First-principles data

| compound | space group | system | theory | electron affinity (EA) [eV] |
|---|---|---|---|---|
| CdKRbO₂ | I4mm | (110) surface, 11.3 Å film | HSE06 | 1.78 |